According to PBE, monoclinic BaSr2Mg3Ge3 (#11) has a crystallographic density D_x of 4.07 g cm⁻³, an energy above the convex hull of competing phases of 9 meV per atom, an E_coh per atom of 2.85 eV/atom and a density of states at the Fermi level of 0.025 per eV per atom. At the r2SCAN level, Cu(OH)Cl (P21/c) shows a crystallographic density D_x of 3.75 g cm⁻³, an energy above the convex hull of competing phases of -4 meV per atom and an E_coh per atom of 3.47 eV/atom. Experimentally, Cu(OH)Cl (hexagonal) has a density of 3.78 g/cm³.